Calculated properties

Crystal & Symmetry & System & Functional & ΔE$_{sub}$ [eV] \\
\hline
InAlN2 & I-42d & Ga substituting for Al, 1 in 10 & MACE-MPA-0+D3(BJ) (machine-learned potential) & 1.88 \\
rock salt RbI & - & Br atom occupying an I lattice site (BrI), 1 in 16 & MACE-MPA-0 (machine-learned potential) & -0.46 \\